Calculated properties

hydroxyl-covered monoclinic HfO$_{2}$($\bar{1}$11) with OH densities of 2.3 nm⁻² (terminal) and 2.3 nm⁻² (bridging), Hf atom (in C6H17HfN2O; bonded to 2 N and O, and to 2 O of the surface) of the adsorbed product of the step O-Hf(NEtMe)3* + H2O → O-Hf(NEtMe)2(OH)* + HNEtMe (earlier: Hf(NEtMe)4 binds at O-H and loses NEtMe as HNEtMe), surface coverage 0.76 nm⁻²; r²SCAN ΔSCF on r²SCAN+rVV10 geometries (remark: its lab check passed, but had no case like this; its calibration, in a metal, may not carry over; the product may have lower forms; less sure for a transition metal in a compound); core-level Hf 4f7/2 binding energy (from the vacuum level of the adsorbate-free surface, calibrated to one measured line) 20.81 eV
SiO$_{2}$(101) (α-cristobalite, single SiOH: 4.9 nm⁻²), Hf atom (in Cl2HHf; bonded to H and 2 Cl, and to 2 O of the surface) of the adsorbed product of the step O-HfCl3* + H2 → O-HfHCl2* + HCl (earlier: HfCl4 binds at O-H and loses Cl as HCl), surface coverage 0.61 nm⁻²; PBEsol ΔSCF on r²SCAN+rVV10 geometries (remark: its lab check passed, but had no case like this; its calibration, in a metal, may not carry over; the product may have lower forms; less sure for a transition metal in a compound); core-level Hf 4f7/2 binding energy (from the vacuum level of the adsorbate-free surface, calibrated to one measured line) 22.42 eV